Task: estimate the r2SCAN+rVV10//rev-vdW-DF2 result for an adlayer of Cp on Al-terminated Al3Ti(110) (1.87 nm² cell) (remark: not checked against measurements).
Answer: E_f per adsorbate at 3.7 nm⁻² (average, referenced to CH4(g) and H2(g)) 6.18 eV, E_f per adsorbate at 4.3 nm⁻² (average, referenced to CH4(g) and H2(g)) 6.21 eV and E_f per adsorbate at 5.4 nm⁻² (average, referenced to CH4(g) and H2(g)) 6.75 eV